Task: estimate the r²SCAN result for an O atom (bonded to 3 Ga; 2.58 Å from the defect) at an O vacancy (charge +2; the missing O was bonded to 1 Ga and 3 Zn; nearest metals Ga at 2.3 Å, Zn at 2.6 Å, Zn at 3.1 Å, Zn at 3.5 Å and Ga at 3.6 Å) in amorphous InGaZnO4 of low density (5.53 g/cm³) (remark: such values missed their lab check; a learned potential made the glass).
Answer: quadrupole coupling C_Q of ¹⁷O 5.31 MHz and field-gradient asymmetry η 0.41

Q: What does HSE06 give for Ag on Si's site in alpha-quartz SiO2 (P3221) (charge 0, spin 1/2, about C2 symmetry, nucleus: Ag with 4 O at 1.89 to 2.05 Å, part of the defect, 2.05 Å from the atom with the most spin) (remark: transition-metal guests' couplings missed their lab check; HSE06, which gave the structure, may spread the hole too far; the orbital term is left out, and may be large)?
A: The axial ¹⁰⁷Ag hyperfine coupling b (A∥ = a + 2b) is 24.8 MHz.